Simulation summary

| Crystal | Space group | Case | Method | Remark | Result |
|---|---|---|---|---|---|
| Sc$_{3}$CoGa | P6$_{3}$/mmc | - | MACE-MPA-0 (machine-learned potential) | without LO-TO splitting | ω$_{max}$(Γ) 288 cm^-1 |
| Ca$_{3}$Ag$_{2}$Sn$_{2}$As$_{4}$ | P$\bar{3}$m1 | -0.5% biaxial strain in the (0001) plane | r2SCAN+rVV10 | - | length of lattice vector a 4.306 Å; cell length c 17.17 Å; density 5.258 g/cm³; ⟨d$_{NN}$⟩ 2.782 Å; shortest Ag–neighbor distance in the first coordination shell 2.488 Å; maximum first-shell bond length around silver 2.488 Å |
| Fe$_{8}$GaC$_{4}$ | I4/m | - | PBEsol | - | density of states within about 0.4 eV of the Fermi energy 0.955 states/eV per atom; spin polarisation near the Fermi level -48.65 %; max. atomic spin moment m$_{s}$ 1.381 μ_B |
| C2H2N6O4 | P21/c | at 4 GPa | r2SCAN+rVV10 | doubtful | effective mass of electrons 5.06 m0 |